Computed values

At the optB88-vdW//rev-vdW-DF2 level, the reaction SiHN(CH3)2* → N(CH3)2* + SiH* on Si-terminated ZrSi2(021) (axes c < a < b) (remark: the same calculation in rev-vdW-DF2 missed its lab check) shows an E_a from the adsorbed reactant of 0.34 eV.

According to RPBE//rev-vdW-DF2, the reaction Ta(N(CH3)2)(NH)* → Ta(N(CH3)2)* + NH* on N-terminated ε-TaN(10-11) (remark: the saddle has no imaginary mode on a rigid slab) has an E_a from the adsorbed reactant of 0.43 eV.

According to rev-vdW-DF2, the reaction NH3* → NH2* + H* on Ru(0001) precovered with 9.8 NH per nm² (1.02 nm² cell) (remark: this method missed its lab check on clean surfaces' barriers; the layer rearranges into a higher form than its reference, and a lower one may exist) has an E_a from the adsorbed reactant of 1.24 eV, a reverse reaction barrier with respect to separately adsorbed products of 0.87 eV, a TS energy vs. gas-phase reactant of 0.73 eV and a transition-state destabilization relative to the clean surface, both energies referenced to the gas (positive = less stable) of 0.71 eV.

According to rev-vdW-DF2, the fragmentation of adsorbed CH2NH into CH2 and NH adspecies on Al-terminated RuAl(100) (remark: this method missed its lab check) has an E_a from the adsorbed reactant of 1.42 eV and a TS energy vs. gas-phase reactant of -0.33 eV.

At the optB88-vdW//rev-vdW-DF2 level, the H-transfer step from adsorbed BH2 to the Rh(211) surface, BH2* → BH* + H* (remark: the same calculation in rev-vdW-DF2 missed its lab check) shows an E_a from the adsorbed reactant of 0.02 eV.

At the RPBE//rev-vdW-DF2 level, the decomposition of adsorbed CH3N to adsorbed CH2N and adsorbed H on silicon-terminated TiSi(210) (indexed with b < c < a) shows an E_a from the adsorbed reactant of 0.91 eV.

At the r²SCAN+rVV10//rev-vdW-DF2 level, the reaction SiOCH(CH2N(CH3)2)(CH3)* → dmap* + Si* on Ni/Si-terminated NiSi(010) (axes b < a < c) (dmap: 1-dimethylamino-2-propoxide) (remark: the same calculation in rev-vdW-DF2 missed its lab check) shows an E_a from the adsorbed reactant of 0.97 eV.

At the rev-vdW-DF2 level, the H-transfer step from adsorbed CH3CHCH to the Ni(111) surface, CH3CHCH* → CH3CCH* + H* (remark: this method missed its lab check) shows an E_a from the adsorbed reactant of 0.28 eV.

At the optB88-vdW//rev-vdW-DF2 level, the elementary step SiCl2F2* + * → SiCl2F* + F* on Mo3Si(110) with Si termination (remark: the same calculation in rev-vdW-DF2 missed its lab check; DFT didn't follow the whole path) shows an E_a from the adsorbed reactant of 0.36 eV and a TS energy vs. gas-phase reactant of -0.08 eV.

According to optB88-vdW//rev-vdW-DF2, the reaction CH3C(CH2)CH2* → tmm* + H* on Si-terminated tetragonal MoSi2(112) (tmm: trimethylenemethane) (remark: the same calculation in rev-vdW-DF2 missed its lab check) has an E_a from the adsorbed reactant of 0.85 eV.

According to optB88-vdW//rev-vdW-DF2, the surface reaction Al(CH3CH(CH2)CH3)Br2(ads) → Al(CH3CH(CH2)CH3)Br(ads) + Br(ads) on Al3Sc(111) with Al/Sc termination (remark: the same calculation in rev-vdW-DF2 missed its lab check) has an E_a from the adsorbed reactant of 0.06 eV and a TS energy vs. gas-phase reactant of -2.13 eV.

At the rev-vdW-DF2 level, the Cl-transfer step from adsorbed Al(CH3)3Cl to the Cu(111) surface, Al(CH3)3Cl* → Al(CH3)3* + Cl* (remark: this method missed its lab check; only an estimate, as no saddle converged) shows an E_a from the adsorbed reactant of 0.17 eV.

At the rev-vdW-DF2 level, the H-transfer step from adsorbed CHCHCHCHC to the Co(0001) surface, CHCHCHCHC* → CHCHCCHC* + H* (remark: this method missed its lab check) shows an E_a from the adsorbed reactant of 0.57 eV.

At the optB88-vdW//rev-vdW-DF2 level, the I-transfer step from adsorbed MoOI4 to the Mo(321) surface, MoOI4* → MoOI3* + I* (remark: the same calculation in rev-vdW-DF2 missed its lab check) shows an E_a from the adsorbed reactant of 0.38 eV and a TS energy vs. gas-phase reactant of -7.84 eV.

According to r²SCAN+rVV10//rev-vdW-DF2, CH4_ads → CH3_ads + H_ads on silicon-terminated tetragonal WSi2(112) (remark: the same calculation in rev-vdW-DF2 missed its lab check) has an E_a from the adsorbed reactant of 1.41 eV and a TS energy vs. gas-phase reactant of 1.27 eV.

At the RPBE//rev-vdW-DF2 level, the elementary step SiClCH2CHCH2* + * → SiCH2CHCH2* + Cl* on NiSi2(111) with Si termination shows an E_a from the adsorbed reactant of 0.62 eV.

According to r²SCAN+rVV10//rev-vdW-DF2, scission of SiI4* into SiI3* and I* on the (100) face of the δ phase of Ni2Si terminated by Ni (axes b < a < c) (remark: the same calculation in rev-vdW-DF2 missed its lab check; the saddle has no imaginary mode on a rigid slab; the barrier may be too low, as DFT didn't follow the whole path; it probably has a faster way to split; the saddle is mainly another motion than the bond's breaking) has an E_a from the adsorbed reactant of 0.04 eV and a TS energy vs. gas-phase reactant of -2.11 eV.

According to r²SCAN+rVV10//rev-vdW-DF2, the reaction CH2* → CH* + H* on Co/Si-terminated CoSi(100) (remark: the same calculation in rev-vdW-DF2 missed its lab check; the slab's lower magnetic state isn't used) has an E_a from the adsorbed reactant of 0.60 eV.

At the rev-vdW-DF2 level, the reaction Hacac* → acac* + H* on Al/Co-terminated CoAl(110) (Hacac: acetylacetone (enol), acac: acetylacetonate) (remark: this method missed its lab check) shows an E_a from the adsorbed reactant of 0.23 eV and a TS energy vs. gas-phase reactant of -1.31 eV.

According to r²SCAN+rVV10//rev-vdW-DF2, the H-elimination step cyclo[C(CH)CHCHCHCH]* → cyclo[C(C)CHCHCHCH]* + H* on an Ir(111) slab (remark: the same calculation in rev-vdW-DF2 missed its lab check) has an E_a from the adsorbed reactant of 0.61 eV.

At the rev-vdW-DF2 level, the elementary step SiH2Cl2* + * → SiH2Cl* + Cl* on NbSi2(10-12) with Si termination (remark: this method missed its lab check) shows an E_a from the adsorbed reactant of 0.21 eV and a TS energy vs. gas-phase reactant of -0.73 eV.

According to r²SCAN+rVV10//rev-vdW-DF2, the reaction chain-C6* → 2 CCC* on Al-terminated Al3Ta(110) (chain-C6: a chain of bare carbon atoms) (remark: the same calculation in rev-vdW-DF2 missed its lab check) has an E_a from the adsorbed reactant of 1.10 eV.

At the optB88-vdW//rev-vdW-DF2 level, the fragmentation of adsorbed CH3CCH into CH3C and CH adspecies on Al-terminated Al3Ti(110) (remark: the same calculation in rev-vdW-DF2 missed its lab check) shows an E_a from the adsorbed reactant of 0.89 eV and a TS energy vs. gas-phase reactant of -1.14 eV.

According to optB88-vdW//rev-vdW-DF2, the reaction SiH2F* → SiHF* + H* on Si/Ti-terminated C54-TiSi2(131) (axes a < b < c) (remark: the same calculation in rev-vdW-DF2 missed its lab check) has an E_a from the adsorbed reactant of 0.55 eV.

At the rev-vdW-DF2 level, the reaction Al(N(CH3)2)I2* → AlI2* + N(CH3)2* on Al-terminated γ-TiAl(110) (remark: this method missed its lab check) shows an E_a from the adsorbed reactant of 0.78 eV and a TS energy vs. gas-phase reactant of -1.84 eV.

At the rev-vdW-DF2 level, the reaction Mo((CH3)3CN)2(N(CH3)2)(NH2)* → Mo((CH3)3CN)2(N(CH3)2)* + NH2* on Mo/N-terminated β-Mo2N(001) (remark: this method missed its lab check; the program warned about an electronic state) shows an E_a from the adsorbed reactant of 1.01 eV.

According to r²SCAN+rVV10//rev-vdW-DF2, the surface reaction cyclo[C(CH3)(SiH)CHCHCHCH](ads) → MeCp(ads) + SiH(ads) on PtSi(011) with Si termination (b < a < c setting) (remark: the same calculation in rev-vdW-DF2 missed its lab check) has an E_a from the adsorbed reactant of 0.68 eV.

According to optB88-vdW//rev-vdW-DF2, the reaction CHOH* → HCO* + H* on Si-terminated MnP-type RhSi(011) (axes b < a < c) (remark: the same calculation in rev-vdW-DF2 missed its lab check) has an E_a from the adsorbed reactant of 0.47 eV.

According to optB88-vdW//rev-vdW-DF2, CHNH2* dissociation to CHNH* + H* on the RhAl(110) surface exposing both Al and Rh (remark: the same calculation in rev-vdW-DF2 missed its lab check) has an E_a from the adsorbed reactant of 0.86 eV.